DFT (PBEsol) gives orthorhombic ordered Hg0.5Mg0.5Se (Pmc21) (biaxially strained by +1.2% in the (001) plane) a theoretical band gap of 0.7 eV.
DFT (LDA) gives Rh3PtGa2 (P2/m) a theoretical band gap of 0.0 eV.
hybrid DFT (HSE06) gives SnGeO2 (P4mm) (-3% biaxial strain in the (001) plane) a theoretical band gap of 1.0 eV.
DSH predicts that triclinic GaB4As2P2Sb (P1) has a theoretical band gap of 1.5 eV.
hybrid DFT (HSE06) predicts that tetragonal LaRh2Li4 (I4/mmm) has a theoretical band gap of 0.0 eV.
PBEsol+U predicts that hexagonal ZnSe has a theoretical band gap of 1.4 eV. Experiment gives it a band gap of 2.8 eV (wurtzite).
evGW0@r2SCAN gives spinel CdAl2O4 (Fd-3m) (+4.5% [110]/[001] shear strain) a theoretical band gap of 4.9 eV.
hybrid DFT (HSE06) gives triclinic GaPSSe3 (P1) (constrained to the AlPSSe3 lattice) a theoretical band gap of 2.6 eV.
HSEsol gives monoclinic InSiS3 (C2/m) a theoretical band gap of 1.8 eV.
hybrid DFT (HSE06) predicts that rhombohedral NaF3 (R-3m) has a theoretical band gap of 4.5 eV.
M05-2X gives hexagonal RbGaPH (P63mc) a theoretical band gap of 4.7 eV.
hybrid DFT (HSE06) predicts that Ba3As2P4N8O6 (P-1) has a theoretical band gap of 5.3 eV.
hybrid DFT (HSE06) predicts that orthorhombic La4Pt2Cu5Ag (Fmm2) has a theoretical band gap of 0.0 eV.
DSH+SOC predicts that zincblende GaP (F-43m) has a theoretical band gap of 2.3 eV. Experimentally, it has a band gap of 2.26 eV (cubic, 300 K).
r2SCAN-L gives orthorhombic TaMnIrNi (Pmmm) (constrained to the VMnIrNi lattice) a theoretical band gap of 0.0 eV.
TASK gives CsBiS2 (R-3m) a theoretical band gap of 2.2 eV. Measurements on CsBiS2 (β, CsSbS2 type, P21/c) find a band gap of 1.43 eV.
DFT (r2SCAN) predicts that monoclinic HfNb2TiC4 (P2/m) has a theoretical band gap of 0.0 eV.
r2SCAN-L predicts that tetragonal ZrHfMo (I4mm) (constrained to the ZrNbMo lattice) has a theoretical band gap of 0.0 eV.
hybrid DFT (HSE06) predicts that rhombohedral InGa2BP4 (R3m) (biaxially strained by -0.5% in the (0001) plane) has a theoretical band gap of 0.9 eV.
hybrid DFT (HSE06) gives tetragonal ordered In0.5Ga0.5Bi (I-42d) a theoretical band gap of 0.0 eV.
hybrid DFT (HSE06) gives rhombohedral CoSnCl6 (R-3) a theoretical band gap of 3.1 eV.
hybrid DFT (HSE06) predicts that tetragonal MnFeZnAl3 (I4/mmm) (remark: doubtful: it relaxed to a cell whose proportions differ from the given one's by over 8%) has a theoretical band gap of 0.0 eV.
MN12-SX predicts that SrMg2Bi2 (I4/mmm) (+2% biaxial strain in the (001) plane, other dimensions held) has a theoretical band gap of 0.7 eV.
hybrid DFT (HSE06) gives rhombohedral YTlSTe (R3m) a theoretical band gap of 1.8 eV.
DFT (r2SCAN) predicts that Fe3Ge (Fm-3m) has a theoretical band gap of 0.0 eV.
DFT (r2SCAN) predicts that rhombohedral Cd2Zn5S5Te2 (R3m) has a theoretical band gap of 0.6 eV.
DD-PBE0 predicts that triclinic Bi3SbGe2O10 (P1) has a theoretical band gap of 4.0 eV.
rev-vdW-DF2 gives orthorhombic SiS2 (Ibam) a theoretical band gap of 2.6 eV.
hybrid DFT (HSE06) predicts that cubic Nd3InN (Pm-3m) has a theoretical band gap of 0.0 eV.
r2SCAN+D3(BJ) gives orthorhombic Ga2Al2As3Sb (Cmm2) (+2% axial strain in the [010] direction) a theoretical band gap of 0.8 eV.
DD-RSH-CAM predicts that B3 MgSe (biaxially strained by -1.2% in the (111) plane) has a theoretical band gap of 4.3 eV. In the lab, unstrained MgSe (zincblende, F-43m) shows a band gap of 4.0 eV.
hybrid DFT (HSE06) predicts that orthorhombic Gd2Co5IrPt4 (Immm) (remark: doubtful: the cell isn't fully relaxed) has a theoretical band gap of 0.0 eV.